Calculated properties

- monoclinic hafnium(IV) oxide (P2_1/c), In_Hf–Cu_i complex, charge +1, spin 1/2, about C1 symmetry, nucleus: O with 1 Cu at 1.91 Å and 3 Hf at 2.13 to 2.20 Å, 1.91 Å from the atom with the most spin: HSE06 net p spin on the atom (in its PAW sphere) 0.073 electrons
- α-Al2O3 (R-3c), interstitial Co, charge 0, spin 1/2, about C1 symmetry, nucleus: O with 4 Al at 1.89 to 2.00 Å, 2.37 Å from the atom with the most spin: HSE06 (remark: this charge is never the stable one) net p spin on the atom (in its PAW sphere) 0.015 electrons
- wurtzite aluminium nitride, Be_Al–Ge_Al complex, charge -1, spin 1/2, about Cs symmetry, nucleus: N with 1 Be at 1.79 Å, 2 Al at 1.89 Å and 1 Ge at 1.95 Å, 1.95 Å from the atom with the most spin: HSE06 (remark: this charge is never the stable one) net p spin on the atom (in its PAW sphere) 0.086 electrons
- alpha-quartz SiO2 (P3221), Al on Si's site next to interstitial K, charge +1, spin 1/2, about C1 symmetry, nucleus: O with 1 Si at 1.67 Å and 1 Al at 1.79 Å, with the most spin: HSE06 (remark: HSE06, which gave the structure, may spread the hole too far) net p spin on the atom (in its PAW sphere) 0.482 electrons
- periclase (magnesium monoxide), B_Mg–Ga_Mg complex, charge +1, spin 1/2, about Cs symmetry, nucleus: O with 1 B at 1.53 Å and 5 Mg at 2.09 to 2.40 Å, 1.53 Å from the atom with the most spin, mean of 2 alike: HSE06 (remark: this charge is never the stable one) net p spin on the atom (in its PAW sphere) 0.020 electrons
- HfZrO4 (Pc), Al on Hf's site next to Al on Hf's site, polar orthorhombic phase, Hf and Zr in alternate (001) planes, charge -1, spin 1/2, about C1 symmetry, nucleus: O with 1 Al at 2.03 Å, 1 Hf at 2.05 Å, 1 Zr at 2.18 Å and 1 O at 2.24 Å, 2.24 Å from the atom with the most spin: HSE06 (remark: this charge is never the stable one) net p spin on the atom (in its PAW sphere) 0.201 electrons